Computed values

Formula & Space group & Case & Method & Remark & Result \\
\hline
Sr2Bi2O5 & P2_1/c & - & r²SCAN & - & gravimetric heat capacity at constant volume (298 K) 0.289 kJ/(kg K) \\
Li3Ga(BO3)2 & P-1 & electron transport & r2SCAN+SOC & - & maximum PF/τ at 300 K 3.3 ×10¹⁰ W/(m K² s); maximum PF/τ at 600 K 9.1 ×10¹⁰ W/(m K² s); maximum PF/τ at 900 K 16 ×10¹⁰ W/(m K² s) \\
C6H4AgN5 & P-1 & holes & HSE06+SOC & - & absolute Seebeck coefficient S(T = 600 K) at doping level N = 1e+18 cm⁻³ 758 μV/K; absolute Seebeck coefficient S(T = 600 K) at doping level N = 1e+19 cm⁻³ 560 μV/K; absolute Seebeck coefficient S(T = 600 K) at doping level N = 1e+20 cm⁻³ 362 μV/K; absolute Seebeck coefficient S(T = 600 K) at doping level N = 1e+21 cm⁻³ 167 μV/K \\
CdSb2O6 & P-31m & - & r²SCAN & - & vibrational Helmholtz energy A_vib at 50 K 71 meV atom⁻¹; vibrational Helmholtz energy A_vib at 100 K 69 meV atom⁻¹; vibrational Helmholtz energy A_vib at 200 K 60 meV atom⁻¹; vibrational Helmholtz energy A_vib at 298 K 44 meV atom⁻¹; vibrational Helmholtz energy A_vib at 600 K -40 meV atom⁻¹; vibrational Helmholtz energy A_vib at 1000 K -206 meV atom⁻¹ \\
HfZrN & P3m1 & - & r²SCAN & - & Hf–N nearest-neighbor distance 2.25 Å; Zr–N nearest-neighbor distance 2.29 Å \\
Rb2Sn2O3 & R-3m & electron transport & HSE06+SOC & - & absolute Seebeck coefficient S(T = 600 K) at doping level N = 1e+18 cm⁻³ -490 μV/K; absolute Seebeck coefficient S(T = 600 K) at doping level N = 1e+19 cm⁻³ -299 μV/K; absolute Seebeck coefficient S(T = 600 K) at doping level N = 1e+20 cm⁻³ -149 μV/K; absolute Seebeck coefficient S(T = 600 K) at doping level N = 1e+21 cm⁻³ -56 μV/K \\
BaSc2(P2O7)2 & P-1 & - & HSE & - & ion-clamped dielectric constant 2.57; real part of the refractive index 1.60; birefringence 0.022; normal-incidence reflectance below the band gap 0.054; optical polarizability 24.9 Å³ per formula unit \\
Ca2VO4 & I-42d & - & r2SCAN+U & - & computed bandgap 1.3 eV \\
LiMo2O5(AsO4) & Pmmn & - & r²SCAN & has imaginary modes & frequency of the most unstable phonon mode -25 1/cm; maximum phonon wavenumber 1041 1/cm; highest zone-center longitudinal optical phonon frequency 1041 1/cm \\
Ba2ZnB6O12 & P-1 & - & r²SCAN & - & average vibrational frequency of the barium atoms 97 1/cm; average vibrational frequency of the zinc atoms 184 1/cm; average vibrational frequency of the boron atoms 910 1/cm; average vibrational frequency of the oxygen atoms 522 1/cm \\
Mg2CdZnS4 & I-42m & - & r²SCAN & - & average vibrational frequency of the magnesium atoms 262 1/cm; average vibrational frequency of the cadmium atoms 100 1/cm; average vibrational frequency of the zinc atoms 145 1/cm; average vibrational frequency of the sulfur atoms 250 1/cm \\
GdRu2B2 & Fddd & - & r²SCAN & - & percent expansion of the a axis for 1% volume expansion 0.24; percentage b-axis strain at 1% volumetric strain 0.33; % change in c per 1% change in cell volume 0.44 \\
Mg2Sn2AsP3 & C2 & - & r2SCAN+rVV10 & - & pressure coefficient of the highest-frequency mode 8.8 cm-1/GPa; Gruneisen parameter of the highest phonon mode 1.51; lowest mode gamma of vibrations at 50 cm-1 or higher -1.7; B0 62 GPa \\
Ba3SnP3 & P2_1/c & - & r2SCAN+SOC & The undoped crystal's own electrons and holes change the coefficient by 10 μV/K or more up to 10¹⁸ per cm³ at 900 K, and the second set's often at heavier doping and lower temperature too. Those values hang on the gap, and on giving electrons and holes the same relaxation time. r2SCAN usually makes a gap too narrow. HSE06 gives these bands a gap of 1.37 eV & carrier concentration n = p in the undoped material at 600 K 5.1e+15 per cm³; carrier concentration n = p in the undoped material at 900 K 3.4e+17 per cm³ \\
PtCrSnO6 & P4_2nm & for T = 300 K & r²SCAN & - & lattice thermal conductivity 24 W/(m·K); κL (isotopically pure) 24 W/(m·K); κL at 100 nm grain size 12 W/(m·K); lattice thermal diffusivity 8.6 mm²/s; CV/V 2.77 MJ/(m³ K); anharmonic phonon linewidth as a percentage of phonon frequency (weighted by heat capacity) 0.79 \\
HgSO4 & Pmn21 & - & r²SCAN & without LO-TO splitting & highest optical phonon frequency at Γ 1129 1/cm \\